Simulation summary

amorphous In-Ga mixed oxide with a molar In-to-Ga ratio of 1:2, In atom (neighbours O at 2.07, 2.12, 2.14, 2.19 and 2.26 Å; nearest metal Ga at 2.95 Å; 2.86 Å from the defect) at interstitial H (charge +1; as a hydroxyl; nearest metals Ga at 2.5 Å, In at 2.9 Å, In at 2.9 Å, Ga at 3.0 Å and Ga at 3.2 Å) / HSE06 on r²SCAN geometries (remark: such values missed their lab check, which had only other elements; a learned potential made the glass; the structure isn't a minimum in HSE06) / ¹¹⁵In NQCC (C_Q): 211 MHz / EFG asymmetry parameter η: 0.85
bare HfO₂(1̄11) in the monoclinic phase, reaction Si2H6 → SiH3* + SiH3* (dissociative adsorption), calculated in a cell of 1.31 square nanometers / transition-state theory on RPBE//r²SCAN+rVV10 (remark: r2SCAN+rVV10 missed its lab check on barriers; a barrierless path may exist; a higher saddle may lie on the way; this method's largest rise lies between other states) / log10 of the pseudo-first-order rate constant (s⁻¹) for reaction of a free site with the gas at 1 Torr and 100 °C: -8.4 / log10 of the pseudo-first-order rate constant (s⁻¹) for reaction of a free site with the gas at 1 Torr and 200 °C: -6.5 / log10 of the pseudo-first-order rate constant (s⁻¹) for reaction of a free site with the gas at 1 Torr and 300 °C: -5.3 / log10 of the pseudo-first-order rate constant (s⁻¹) for reaction of a free site with the gas at 1 Torr and 400 °C: -4.3
gas-phase reaction [GaMe2(OAc)]2 → 2 GaMe2(OAc) / a collision-limit estimate on PBE0-D3(BJ) (remark: not checked against measurements) / log10 of an upper bound on the high-pressure rate constant in s⁻¹ at 200 °C: 10.6 / log10 of an upper bound on the high-pressure rate constant in s⁻¹ at 300 °C: 12.0 / log10 of an upper bound on the high-pressure rate constant in s⁻¹ at 400 °C: 13.0
gallia [R3̄c], α-Al2O3 structure type, tensile axis ∥ [0001], other σ_ij = 0 / DFT-r2SCAN (remark: past the first instability in r2SCAN) / elastic strain energy per atom under a tensile strain of 12.5%: 137.8 meV atom⁻¹ / elastic strain energy per atom under a tensile strain of 15%: 195.3 meV atom⁻¹ / elastic strain energy per atom under a tensile strain of 17.5%: 260.6 meV atom⁻¹ / elastic strain energy per atom under a tensile strain of 20%: 330.6 meV atom⁻¹ / elastic strain energy per atom under a tensile strain of 21.2%: 365.9 meV atom⁻¹ / elastic strain energy per atom under a tensile strain of 22.5%: 399.4 meV atom⁻¹
short-circuited RuO₂(100)/Pca2_1-Hf₀.₅Zr₀.₅O₂(001)/RuO₂(100) heterostructure with each electrode terminated by its O plane, 8 cation planes thick, ordered alloy, rutile RuO2 strained to fit the film, abrupt single-domain model, polarization counted from cubic fluorite, with 1/2 O added and 1/2 H added for each outermost cation at its top interface, polarized away from the top interface / RPBE on r²SCAN+rVV10 geometries (remark: not checked against measurements; sensitive to spin; the film became distorted at an interface) / normal component of the electric field within the film (negative if directed against the polarisation): -8.5 MV/cm
wurtzite aluminum nitride, Ti–Si complex (Ti(Al)–Si(Al)), charge +1, spin 1/2, about C1 symmetry, nucleus: Al with 4 N at 1.86 to 1.95 Å, 3.15 Å from the atom with the most spin / DD-PBE0 on HSE06 geometries (remark: the isotropic part lacks core polarization) / isotropic hyperfine parameter a for ²⁷Al: 8.67 MHz / b(²⁷Al) = (A_∥ − A_iso)/2: 0.94 MHz
m-zirconium oxide, C–Al complex (C(O)–Al(Zr)), charge 0, spin 1/2, on the O site with 3 Zr at a mean 2.09 Å, about C1 symmetry, nucleus: C with 1 O at 1.45 Å, 1 Al at 1.95 Å and 2 Zr at 2.22 to 2.78 Å, part of the defect and with the most spin / PBEsol on HSE06 geometries (remark: this charge is never the stable one) / carbon-13 contact hyperfine coupling: 64.4 MHz / anisotropic ¹³C HFC A_aniso (A∥ = A_iso + 2A_aniso): 59.3 MHz / Voronoi atomic spin population ρ: 0.661 electrons
W/Ru(2 ML)/Cu(111) (single adatom, pseudomorphic film) / r²SCAN+rVV10 (remark: not checked against measurements; the adatom is partly embedded, or the surface buckles under it; probably depends on the cell's size; the slab's magnetism may be an artefact; the added element's arrangement is assumed) / E_a for hopping along the fast-diffusion direction: 0.524 eV
aluminum-doped zinc blende Zn₀.₆₇Mg₀.₃₃O, 12.5% of cation sites, with vacancy compensation on 6.25% of cation sites, 0 GPa, Zn₂₃Mg₁₆Al₆O₄₈ quasirandom supercell, single configuration / HSE06 on r²SCAN+rVV10 geometries (remark: not checked against measurements) / VBM relative to wurtzite, aligned at the anions: 0.00 eV / conduction band minimum relative to that of the wurtzite phase, anion-aligned: -0.11 eV
Ti₂AlN [P6₃/mmc], O bound to the N vacancy / DFT-r2SCAN (remark: not checked against measurements) / base-10 logarithm of the number of vacancies per host atom needed to bind half of the oxygen atoms at 100 °C: -33.8 / base-10 logarithm of the number of vacancies per host atom needed to bind half of the oxygen atoms at 400 °C: -19.0 / base-10 logarithm of the number of vacancies per host atom needed to bind half of the oxygen atoms at 800 °C: -12.1
thermal ALD cycle Ir(acac)(CO)₂ / purge / SiH₄ / purge for Ir on Ir(100), doses: 10 Pa for 2 s then 100 Pa for 10 s, with 5 s purges, acac: acetylacetonate / a mean-field microkinetic model on RPBE//rev-vdW-DF2 (worse than guessing on published processes) (remark: this model missed its lab check; the model has no sink for the precursor's carbon, so any that stays limits growth; no growth of Ir, with solid Si favoured; that may be false, as this functional puts deposition too far uphill) / net Ir deposition per ALD cycle at 100 °C: 0.00 atoms/nm² / net Ir deposition per ALD cycle at 200 °C: 0.00 atoms/nm² / net Ir deposition per ALD cycle at 300 °C: 0.00 atoms/nm² / net Ir deposition per ALD cycle at 400 °C: 0.00 atoms/nm²
diamond-cubic germanium, Sb–As complex (Sb(Ge)–As(Ge)), ground-state configuration in each charge state / DD-r²SCAN / lowest eigenvalue of the elastic dipole tensor in charge state 0 (positive for lattice expansion): 4.5 eV / intermediate principal elastic dipole component, charge 0 (sign convention: positive = expansive): 4.5 eV / elastic dipole tensor, max. principal value (q = 0, > 0 for expansion): 10.8 eV
polar orthorhombic (Pca21) Hf₀.₅Zr₀.₅O₂ with N on 3.12% of the anion sites and F on 3.12% of the anion sites, 0 GPa, one Hf₁₆Zr₁₆O₆₀N₂F₂ quasirandom supercell, spatially uniform +P to −P switching, cross-plane oxygen motion through Pbcm / r²SCAN+rVV10 (remark: this method missed its lab check; real films switch at far lower fields) / intrinsic coercive field for forward switching, from the steepest slope of the energy path: 17.4 MV/cm / intrinsic coercive field from the maximum slope of the switching path, backward: 16.9 MV/cm
polar orthorhombic (Pca21) Hf0.5Zr0.5O2 with Be on 3.12% of the cation sites and compensating vacancies on 1.56% of the O sites, (001) film at -2% biaxial strain, one quasi-random Zr16Hf15BeO63 cell, uniform polarization reversal through the tetragonal structure / HSE06 on r²SCAN+rVV10 geometries (remark: not checked against measurements) / transition-state energy for polarization switching, relative to the initial polar state: 40.7 meV per formula unit
amorphous Ga-Zn mixed oxide with a molar Ga-to-Zn ratio of 1:1, O atom (bonded to 2 Ga and 1 Zn; 3.09 Å from the defect) at interstitial H (charge -1; as H on metal; nearest metals Zn at 1.6 Å, Zn at 1.8 Å, Ga at 3.1 Å, Ga at 3.1 Å and Zn at 3.3 Å) / HSE06 on r²SCAN geometries (remark: such values missed their lab check; a learned potential made the glass; usually not the lowest form at this charge) / electric quadrupole coupling constant C_Q of the O-17 nucleus: 5.48 MHz
As vacancy near the heterointerface of In₀.₅Al₀.₅As grown pseudomorphically on In₀.₅Ga₀.₅As(001), 0.7 Å into the In0.5Ga0.5As from interface 1, at a site bonded to 1 Al + 1 Ga + 2 In / DFT-HSE06 (remark: one site in one model; one charge is only metastable; this method missed its lab check) / (+1/-1) charge transition level above the VBM of In₀.₅Al₀.₅As: 0.96 eV / thermodynamic transition level (+1/-1), energy below the conduction band edge of In₀.₅Al₀.₅As: 0.37 eV / (0/-1) charge transition level above the VBM of In₀.₅Ga₀.₅As: 0.71 eV / thermodynamic transition level (0/-1), energy below the conduction band edge of In₀.₅Ga₀.₅As: -0.19 eV / (0/-1) charge transition level above the VBM of In₀.₅Al₀.₅As: 0.93 eV / thermodynamic transition level (0/-1), energy below the conduction band edge of In₀.₅Al₀.₅As: 0.41 eV
RuHCl₃/RuAl(110) with mixed Al/Ru termination / rev-vdW-DF2 (remark: this method missed its lab check) / formation energy referenced to solid Ru and gas-phase HCl and H₂: -3.06 eV
Se-site-doped 2H-WSe₂ (P63/mmc) with an atomic ratio S/(Se + S) of 1% (3.2×10²⁰ cm⁻³), bulk layered host at its undoped r2SCAN+rVV10 lattice constants, regularly spaced neutral dopants, without spin-orbit effects / TASK on r²SCAN+rVV10 geometries (remark: not checked against measurements) / conduction band velocity renormalization v/v_undoped at the nominal Fermi level for one electron per dopant (corrected for Brillouin-zone folding): 1 / unfolded conduction-band spectral weight at the Fermi level expected for one electron per dopant: 99 % / fraction of conduction-band weight on sulfur at the level one electron per dopant would fill to: 0.3 % / projected weight of the undoped conduction band on the atom to be replaced, at the level one electron per dopant would reach: 0.4 %
rhombohedral barium titanium oxide, W interstitial defect (Wᵢ) / r²SCAN with HSE06 band edges (remark: a lower state may be missing; spin-orbit coupling matters here, and is left out; less sure for a partly filled d or f shell; the host's gap is unsure; the guest may have taken a host atom's site) / (+3/+2) triple donor level above the valence band: 3.54 eV / (+3/+2) triple donor level below the conduction band: 0.42 eV
HCOOH(ads) on Ru(101̄5) with an initial EtCp coverage of 1.8 per nm², 1.69 nm² of surface per periodic cell / r²SCAN+rVV10//rev-vdW-DF2 (remark: the same calculation in rev-vdW-DF2 missed its lab check on clean surfaces; an adsorbed state may be short-lived; the clean surface's cell may differ in width) / change in adsorption energy relative to the clean surface (positive = weaker binding): 0.04 eV
amorphous In-Ga-Zn oxide (In:Ga:Zn = 3:2:1), In atom (neighbours O at 2.08, 2.10, 2.15, 2.15 and 2.18 Å; nearest metal Ga at 3.05 Å; 4.96 Å from the defect) at an O vacancy holding one H (charge 0; as H on metal; the missing O was bonded to 1 In, 1 Ga and 2 Zn; nearest metals Zn at 1.9 Å, Ga at 1.9 Å, Zn at 2.4 Å, In at 2.4 Å and Ga at 2.6 Å) / LAK on r²SCAN geometries (remark: not checked against measurements; a learned potential made the glass; the isotropic part lacks core polarization; this form is never the stable one in HSE06) / ¹¹⁵In isotropic hyperfine coupling constant: 23.5 MHz / smallest-magnitude principal value of the ¹¹⁵In hyperfine tensor: 21.5 MHz / ¹¹⁵In hyperfine interaction along the principal axis of second-strongest coupling: 22.0 MHz / ¹¹⁵In A-tensor principal value (largest by absolute value): 27.1 MHz
an extra Cl atom in amorphous Ti37Al27C36, mean over cells, without zero-point energy / RPBE on rescaled r²SCAN geometries (remark: not checked against measurements; a site's energy may be too low, if the glass itself settled; a most stable site has a host atom moved to another place, and a lower one may have been missed; the glass itself settled at a site, which makes this unsure; a learned potential made the glass) / ΔE_sol per atom from Cl₂(g) at the lowest-energy site: -0.37 eV
W2N [I41/amd], free-standing 0.57 nm diameter [100] nanowire, 9 atoms per repeat, as W6N3 / RPBE on rescaled r²SCAN geometries (remark: partly reconstructed from the ideal cut) / g(E_F), electronic density of states per atom at the Fermi level: 0.211 states/(eV atom)
low quartz (silicon dioxide), Sn–F complex (Sn(Si)–F(O)), q = 0, point group C1 / DFT-r2SCAN / F–Si bond length at the defect: 1.578 Å / net spin magnetic moment: 1 μ_B